First-principles data

[HSE12] Ti3Sn2S5Se5 in P3m1, pressurized to 6 GPa (remark: doubtful): theoretical minimum direct energy gap = 0.590 eV
[MACE-MPA-0 (machine-learned potential)] Ba4SrAu2S8 in I4/mmm: volume per atom = 27.7 Å^3/atom
[WC] Hf2CTe in R-3m: density of states within about 0.2 eV of the Fermi energy = 0.335 states/eV per atom, ⟨v_F⟩ = 3.758 10⁵ m/s
[HSE06] Ti3MoCuNi in I4/mmm, +1% biaxial strain in the (110) plane: volume per atom = 14.7 Å^3/atom
[HISS] Be2Mg2STe3 in Pmm2 (remark: without LO-TO splitting): highest optical phonon frequency at Γ = 519 1/cm
[LDA] zircon LuVO4, +2.4% strain applied along the [001] axis: theoretical minimum direct energy gap = 2.776 eV; vs expt.: unstrained LuVO4 (I41/amd): band gap = 3.8 eV (single crystal)
[HSE06] WIrRh2 in Cmcm: formation energy from the elements = -0.38 eV per atom
[LDA] In4As3Sb in R3m, (0001) in-plane biaxial strain of -1.5% (remark: without LO-TO splitting): highest optical phonon frequency at Γ = 225 1/cm
[TPSS] CaO2 in Pa-3 (remark: doubtful: it includes the strain energy of another functional's geometry): formation energy from the elements = -1.97 eV per atom; vs expt.: CaO2 (I4/mmm): formation enthalpy = -654.82 kJ/mol, or -2.2623 eV/atom (298 K)
[SOGGA] CaZrIr2 in P4/mmm, -4.5% biaxial (001) strain at constant perpendicular cell length (remark: doubtful): ⟨v_F⟩ = 7.301 10⁵ m/s
[r2SCAN] PdP2 in C2/c: volume per atom = 16.8 Å^3/atom
[rVV10] LuHTeSe in Pm: minimum optical phonon frequency ω_min at the Γ point (imaginary modes negative) = 34.53 1/cm
[PBEsol] MgBeGe2P4 in I-4 (remark: without LO-TO splitting): highest optical phonon frequency at Γ = 533 1/cm
[PBEsol] Hf2PtH2 in I4/mmm: c33 = 240.6 GPa, c44 = 58.33 GPa, direction-averaged Drude plasma frequency = 5.437 eV, Drude ħω_p (ab-plane component) = 5.731 eV, ħω_p,c = 4.795 eV, ⟨ρλ⟩ (orientational average) = 8.120 10⁻¹⁶ Ω m²
[PBEsol+SOC] La2AlCd in P4/mmm, on the lattice of La2InCd: theoretical bandgap energy = 0.00 eV
[r2SCAN+D3(BJ)+SOC] Cs2LiWF6 in Fm-3m: theoretical bandgap energy = 0.00 eV
[rSCAN] CaLaCoGa in F-43m (remark: not the ground state): magnetization M = 0.32 Bohr magnetons per atom
[PET-MAD-S 1.6 (machine-learned potential)] Ca2LaAgF8 in I4/mmm: modulus of rigidity (Hill average) = 36.18 GPa, Hill-averaged Young's modulus = 94.04 GPa, c11 = 128.4 GPa, c12 = 44.15 GPa, c13 = 52.28 GPa, c33 = 153.1 GPa
[PBEsol] Ba2IrZnN in P4/mmm: c33 = 316.4 GPa, c44 = 22.95 GPa, isotropic Poisson ratio (VRH) = 0.298, polycrystalline longitudinal sound velocity = 3.803 km/s, speed of sound (shear waves, polycrystal) = 2.041 km/s, θ_D from elastic constants = 234.0 K
[r2SCAN+D3(BJ)] ZrSn2S5Se in P3m1, (0001) in-plane biaxial strain of +1.6%: theoretical bandgap energy = 1.23 eV
[PBEsol] TaW2Mo in Immm: bulk modulus B = 285 GPa
[HSEsol] A15 Nb3Bi: density of states within about 0.4 eV of the Fermi energy = 0.372 states/eV per atom
[r2SCAN] ZrV2N3 in R32, on the lattice of ZrNb2N3: magnetization M = 0.17 Bohr magnetons per atom
[r2SCAN+D3(BJ)+SOC] η-AuSn4 in Ccce: theoretical bandgap energy = 0.00 eV